Crystal, Case, Functional, Remark, Result
amorphous In-Zn-O with In:Zn = 1:2, "Zn atom (bonded to 3 O; 3.20 Å from the defect) at an O vacancy holding one H (charge -1; as H on metal; the missing O was bonded to 1 In and 3 Zn; nearest metals Zn at 1.9 Å, Zn at 2.1 Å, In at 2.3 Å, Zn at 2.4 Å and Zn at 2.8 Å)", r2SCAN, "such values missed their lab check; a learned potential made the glass; it may ionize in a larger cell; metals trap two of the electrons, and in HSE06 such forms are almost never as stable as charge +1", quadrupole coupling C_Q of ⁶⁷Zn 51.8 MHz; field-gradient asymmetry η 0.06
"loss of one H atom from adsorbed Ti(CH₃)Cl₃ to the surface, forming Ti(CH₂)Cl₃* and H*, on Al-terminated Al₃Ti(110)", -, r2SCAN+rVV10//rev-vdW-DF2, this method puts whole depositions too far uphill, reaction energy (each species adsorbed separately) 0.47 eV
MoO₂I* → MoOI* + O* on Mo(110) with 6.2 × 10¹⁴ O atoms/cm² present beforehand, periodic surface cell of 1.12 square nanometres, RPBE//rev-vdW-DF2, "the layer rearranges into a higher form than its reference, and a lower one may exist", activation barrier from the adsorbed reactant 0.28 eV
a 6-atom Re cluster on bare monoclinic HfO2(-111), lowest flat-lying form, r2SCAN+rVV10, the flat form isn't level, shortest Re-Re distance within the cluster 2.28 Å; shortest distance to a surface O atom 1.99 Å; net Bader charge on the cluster 0.42 e; net Hirshfeld spin moment on the cluster 0.0 μB; adhesion energy against the free cluster frozen in this shape (positive if bound) 9.95 eV
interstitial H in amorphous In-Mg-O with an In/Mg atomic ratio of 5/1, model 5 (145 atoms/cell), HISS, a learned potential made the glass; not checked against measurements, "transition level below conduction band (+1/-1, between each charge's most stable site, counting only the hydride at -1) -0.95 eV; transition level below conduction band (+1/-1, between each charge's most stable site) -0.79 eV"
Ge-O bond breaking by F⁻(aq) in GeO₂ modeled as a Ge(OH)₃-OGe(OH)₃ cluster, "no further explicit waters, etchant at 1 mol/L, associative path", LC-ωPBE-D3(BJ)/SMD//B3LYP-D4, this method missed its lab check; the vibrations don't confirm a saddle; with so few waters the barrier may be far off, "Gibbs energy barrier at 25 °C (largest rise from the reactants or any minimum reached first) 62.2 kJ/mol; log10 of the Eyring rate per bond in s⁻¹ (25 °C, 1 mol/L of etchant) 1.9"
polar orthorhombic (Pca21) ZrO₂, "(011) film, ε_biax = +3%, homogeneous ferroelectric switching, oxygen-crossing path, Pbcm intermediate structure", LDA, the same calculation in r2SCAN+rVV10 missed its lab check; real films switch at far lower fields, intrinsic coercive field from the path's steepest slope (forward) 13.5 MV/cm; intrinsic coercive field from the path's steepest slope (backward) 13.5 MV/cm
4H-SiC, "As-N pair (As_Si–Nᵢ), global-minimum configuration found for each charge state", DD-r2SCAN, the pair may not be bound; not checked against measurements, transition level above valence band (+2/+1) 0.21 eV; pressure coefficient of the transition level's height above the valence band (+2/+1) 3 meV/GPa; pressure coefficient of the transition level's depth below the conduction band (+2/+1) 0 meV/GPa